Simulation summary

Y2GaRuO6 (P2_1/c, No. 14); r2SCAN meta-GGA; atomic volume 11.2 Å³/atom
Mg2CoH6 (Cm, No. 8); r2SCAN meta-GGA; atomic volume 8.8 Å³/atom